Calculations on TbNiSi2 [Cmcm] with r2SCAN yield a formation energy of -0.89 eV per atom.

With r2SCAN, we obtain for Zr2ZnSn3 intermetallic [Pmma, No. 51] (no spin) a formation energy of -0.39 eV per atom.